Q: What does r2SCAN with HSE06 band edges give for Mg_Al in scandium aluminate perovskite in Pnma, no. 62 (remark: further charges may be stable)?
A: The unpaired electrons (charge 0) is 1 and the unpaired electrons (charge -1) is 0.00.

Q: What does r2SCAN with HSE06 band edges give for P_S in ordered BeTe0.5S0.5 in I-42d, no. 122 (remark: further charges may be stable)?
A: The unpaired electrons (charge 0) is 1 and the unpaired electrons (charge -1) is 0.00.

Task: estimate the r2SCAN with HSE06 band edges result for Mg_Ga in ordered Ga0.75Al0.25N in P-43m, no. 215 (remark: further charges may be stable).
Answer: unpaired electrons (charge 0) 1 and unpaired electrons (charge -1) 0.00

Q: What does r2SCAN+rVV10 with HSE06 band edges give for S vacancy in RbYS2 in R-3m (remark: further charges may be stable)?
A: The unpaired electrons (charge +2) is 0.00, the unpaired electrons (charge +1) is 1 and the unpaired electrons (charge 0) is 0.00.

Q: What does r2SCAN with HSE06 band edges give for V_Zn in Zn3Mo2O9 (zinc molybdenum oxide) in P21/m, no. 11 (atomic position 2e: 0.1, 0.25, 0.76)?
A: The unpaired electrons (charge +2) is 0.00, the unpaired electrons (charge +1) is 1, the unpaired electrons (charge 0) is 0.00, the unpaired electrons (charge -1) is 1 and the unpaired electrons (charge -2) is 0.00.

Q: What does r2SCAN with HSE06 band edges give for F on S's site in CaB4S7 in Pmn21 (site 4b at 0.12 0.33 0.47)?
A: The unpaired electrons (charge +1) is 0.00, the unpaired electrons (charge 0) is 1 and the unpaired electrons (charge -1) is 0.00.

Task: estimate the r2SCAN with HSE06 band edges result for Al on Li's site in Li5AlO4 in Pbca (site 8c at 0.1 0.14 0.13) (remark: further charges may be stable).
Answer: unpaired electrons (charge +2) 0.00, unpaired electrons (charge +1) 1 and unpaired electrons (charge 0) 0.00

Q: What does r2SCAN with HSE06 band edges give for N_P in γ-manganese tetraphosphide (4a site at (0.29, 0.06, 0.52))?
A: The unpaired electrons (charge 0) is 0.00 and the unpaired electrons (charge -1) is 1.

Task: estimate the r2SCAN with HSE06 band edges result for O_i in zircon-type scandium phosphate (remark: further charges may be stable).
Answer: unpaired electrons (charge +2) 0.00, unpaired electrons (charge +1) 1, unpaired electrons (charge 0) 0.00 and unpaired electrons (charge -2) 0.00

Task: estimate the r2SCAN with HSE06 band edges result for Ti_i in Cu2TiSe3 (copper titanium selenide) in C2/m, no. 12 (remark: further charges may be stable).
Answer: unpaired electrons (charge +3) 1

Q: What does r2SCAN with HSE06 band edges give for V_F in BaCuSeF in P4/nmm, no. 129?
A: The unpaired electrons (charge +1) is 0.00 and the unpaired electrons (charge 0) is 1.

Task: estimate the r2SCAN+rVV10 with HSE06 band edges result for V_Ca in Ca5Bi3F (calcium bismuth fluoride) in I4/mcm, no. 140 (crystallographic site 16l, atomic coordinates 0.15, 0.65, 0.14) (remark: further charges may be stable).
Answer: unpaired electrons (charge -1) 1 and unpaired electrons (charge -2) 0.00

Q: What does r2SCAN+rVV10 with HSE06 band edges give for Ge on As's site in As2Se3 in P-1 (site 2i at 0.06 0.13 0.16) (remark: further charges may be stable)?
A: The unpaired electrons (charge 0) is 1 and the unpaired electrons (charge -1) is 0.00.

Task: estimate the r2SCAN+rVV10 with HSE06 band edges result for V_W in I-copper tungsten sulfide in I-42m, no. 121 (remark: further charges may be stable).
Answer: unpaired electrons (charge 0) 0.00, unpaired electrons (charge -1) 1 and unpaired electrons (charge -2) 0.00

Q: What does r2SCAN+rVV10 with HSE06 band edges give for Br on S's site in beta-GaS in P63/mmc?
A: The unpaired electrons (charge +1) is 0.00, the unpaired electrons (charge 0) is 1 and the unpaired electrons (charge -1) is 0.00.

Q: What does r2SCAN with HSE06 band edges give for interstitial O in Li2B6O9F2 in Cc?
A: The unpaired electrons (charge +1) is 1, the unpaired electrons (charge 0) is 0.00, the unpaired electrons (charge -1) is 1 and the unpaired electrons (charge -2) is 0.00.